First-principles data

## SrLaRu2Ge2 (P4mm)
DFT-r2SCAN results
theoretical density: 6.979 g cm⁻³
mean NN distance: 2.706 Å
a: 4.358 Å
length of lattice vector c: 7.192 Å
avg. NN distance at the La site (9 neighbors): 3.141 Å

## RbCd2BO3Cl2 (R32)
DFT-PBEsol results
average volume per atom: 25.0 Å^3/atom